Calculated properties

According to r2SCAN+rVV10, Hf(NMe2)4 adsorbed on hydroxylated monoclinic ZrO2(-111), with 2.3 terminal OH, 2.3 bridging OH and 2.3 H2O per nm² (associative (non-dissociative) adsorption at 0.75 nm⁻²) (remark: partly dissociated, with a bond stretched by over 18%; at best metastable, as a reacted form is lower in r2SCAN+rVV10; a bond of the surface opens) has a shortest interfacial N-Zr bond, adsorbate N to substrate Zr of 2.37 angstrom, a shortest interfacial Hf-O bond, adsorbate Hf to substrate O of 2.16 angstrom, a largest change in d(Hf–N) from the free to the adsorbed molecule of 0.505 angstrom, a largest change in d(C–N) from the free to the adsorbed molecule of 0.034 angstrom and a largest change in d(C–H) from the free to the adsorbed molecule of -0.016 angstrom.